Computed values

According to r²SCAN, NdLi3Sb2 (space group No. 164) (remark: 4f moments left out) has a total magnetic moment per atom of 0.0 μB per atom. According to r²SCAN+rVV10, rhenium tetrafluoride (ReF4) (space group No. 13) has a total magnetic moment per atom of 0.0 μB per atom.